Simulation summary

cubic elemental silicon (Si) (Fd-3m), Tl on Si's site at the 90° Shockley partial, Burgers vector 1/6⟨112⟩, line along ⟨110⟩, glide plane (111), core structure: glide set, with the double-period reconstruction, one defect per 15.4 Å of line / HSE06 on r²SCAN geometries (remark: the same calculation in r2SCAN missed its lab check) / binding energy to the dislocation (positive = attractive) at a Fermi level 0.09 eV above the VBM 0.80 eV / binding energy to the dislocation (positive = attractive) at a Fermi level 0.97 eV above the VBM 0.79 eV
cubic gallium(III) antimonide (GaSb) (F-43m), interstitial Be at the Ga core of the 30° Shockley partial, Burgers vector 1/6⟨112⟩, line along ⟨110⟩, glide plane (111), core structure: glide set, with its core atoms paired along the line, one defect per 17.3 Å of line / HSE06 on r²SCAN geometries (remark: the same calculation in r2SCAN missed its lab check in Si; an electronic state is unsure) / defect–dislocation binding energy for q = 0, positive for attraction 0.82 eV
Ge (Fd-3m), interstitial Na at the 90° Shockley partial, Burgers vector 1/6⟨112⟩, line along ⟨110⟩, glide plane (111), core structure: glide set, with the double-period reconstruction, one defect per 16.1 Å of line / r²SCAN (remark: this method missed its lab check in Si) / defect–dislocation binding energy for q = +1, positive for attraction 1.04 eV
cubic indium monophosphide (InP) (F-43m), Al on In's site at the P core of the 90° Shockley partial, Burgers vector 1/6⟨112⟩, line along ⟨110⟩, glide plane (111), core structure: glide set, with the double-period reconstruction, one defect per 16.7 Å of line / r²SCAN (remark: this method missed its lab check in Si) / defect–dislocation binding energy for q = 0, positive for attraction 0.19 eV
cubic gallium monoarsenide (GaAs) (F-43m), Sn on Ga's site at the As core of the Frank partial of vacancy type, Burgers vector 1/3⟨111⟩, line along ⟨110⟩, fault plane (111), lowest core structure found, one defect per 16.0 Å of line / r²SCAN (remark: this method missed its lab check in Si; includes the potential of a charged line, which depends on the cell) / defect–dislocation binding energy for q = +1, positive for attraction 0.42 eV
hexagonal carborundum (SiC) (P63mc), Si on C's site at the Si core of the basal 30° Shockley partial, 4H polytype, Burgers vector 1/3⟨1-100⟩, line along ⟨11-20⟩, glide plane (0001), core structure: glide set, with its core atoms paired along the line, one defect per 12.3 Å of line / r²SCAN (remark: this method missed its lab check in Si) / defect–dislocation binding energy for q = 0, positive for attraction 1.41 eV